Calculated properties

- Ruddlesden-Popper phase Ba₅Zr₄O₁₃, at equilibrium lattice parameters: r2SCAN+rVV10 (remark: not checked against measurements) energy referenced to 4 perovskite BaZrO₃ + 1 NaCl-type BaO -179.3 meV per formula unit
- reaction Zr(CH3O)(MeCp)2(CH3)* → Zr(cyclo[C(CH2)CHCHCHCH])(CH3O)(MeCp)(CH3)* + H* on Al-terminated D023-ZrAl3(110): rev-vdW-DF2 C-H separation at the saddle point for the dissociating bond 1.64 angstrom, magnitude of the imaginary vibrational wavenumber at the saddle point, slab kept rigid 1318 cm-1, net atomic Bader charges summed over the adsorbate in the transition state -1.03 e, zero-point energy contribution to the forward activation barrier -0.19 eV
- fluorinated monoclinic HfO2(-111), with 18.3 F per nm², N atom (bonded to 2 C and Zr, and to Hf of the surface) of intact adsorbed ZrCp(NMe2)3, coverage 0.76 per nm²: PBEsol ΔSCF on r2SCAN+rVV10 geometries (remark: its lab check passed, but had no case like this; the surface is metastable, as it has a lower form; partly dissociated, with a bond stretched by over 18%; a bond of the surface opens) BE(N 1s) relative to E_vac of the surface prior to adsorption (single-line experimental calibration) 405.45 eV
- sapphire (aluminium oxide), C–Hf complex (C_Al–Hf_Al), charge +1, spin 1/2, about C3 symmetry, nucleus: O with 1 C at 1.39 Å and 3 Al at 1.96 to 2.21 Å, 1.39 Å from the atom with the most spin, mean of 3 alike: HSE (remark: this charge is never the stable one) l = 1 component of the spin population in the atom's PAW sphere 0.038 electrons
- parallel GaSe bilayer along the AbbA BccB → AbbA CaaC sliding path, out-of-plane pressure of 2 GPa, stacking labeled bottom to top, anions in uppercase: DFT-LDA (remark: the same calculation in r2SCAN+rVV10 missed its lab check) FK-model width of a shear domain boundary 2.78 nm
- gaseous YEt2(OH), name: diethyl(hydroxo)yttrium: binary-encounter-Bethe (BEB) theory on Hartree-Fock orbitals with an ωB97M-V threshold (remark: not checked against measurements) peak electron-impact TICS 17.9 Å², electron energy at the peak of the ionisation cross section 74 eV
- a-InZnO (In:Zn = 1:3), O atom (bonded to 2 In and 2 Zn; 3.92 Å from the defect) at an O vacancy with one H 3.5 Å away (charge -1; as H on metal; the missing O was bonded to 1 In and 3 Zn; the metals nearest to the vacant site are Zn at 1.5 Å, Zn at 2.0 Å, Zn at 2.1 Å, In at 2.1 Å and In at 3.5 Å): LAK on r2SCAN geometries (remark: such values missed their lab check; a learned potential made the glass; it may ionize in a larger cell; metals trap two of the electrons, and in HSE06 such forms are almost never as stable as charge +1; the sign means little, as η is near 1) oxygen-17 quadrupolar coupling C_Q 2.40 MHz
- c-boron nitride, B-site Zr (Zr_B), q = +1: PBEsol (partly with r2SCAN force constants) + T-matrix (remark: not checked against measurements; the defect's scattering is probably a little low; a charged defect's resonance can depend on the cell's size; from a small supercell, whose images affect the defect strongly) lowest-lying phonon scattering resonance frequency, phase-shift derived, sharp or broad 4.4 THz
- tantalum mononitride in #189, Ru diffusion by exchange with a vacancy, on the Ta sublattice, in a pair with one Ta vacancy: r²SCAN (remark: this method missed its lab check; may not be converged with the cell's size) activation energy of diffusion at a fixed vacancy concentration 3.52 eV
- cubic SrTiO3 (Pm-3m) with Sb on 3.7% of the Ti sites (6.2×10²⁰ cm⁻³), periodic array of neutral dopants, at the undoped r2SCAN lattice, no spin-orbit coupling: r²SCAN (remark: not checked against measurements; forms that distort the whole host were lower) free electrons per dopant 1
- V_S + Cl near the interface of amorphous Al₂O₃ on single-layer MoS₂, defect depth 1.5 Å from interface 1, host monolayer MoS₂: HISS (remark: one site in one model; not checked against measurements) passivation reaction energy (negative = exothermic) with Cl₂ molecules as the reservoir, EF at mid-gap of monolayer MoS₂ -2.39 eV, passivation reaction energy (negative if exothermic) from HCl, releasing 1/2 H2 (Fermi level at mid-gap of monolayer MoS2) -1.37 eV
- cleavage of hydrogen from surface-bound CH₃C(CH₃)NH, with CH₃C(CH₃)N and H both staying adsorbed, on Ni₂Al₃(101̄1) terminated by aluminum: optB88-vdW//rev-vdW-DF2 (remark: not checked against measurements) ΔrE for separately adsorbed species -0.16 eV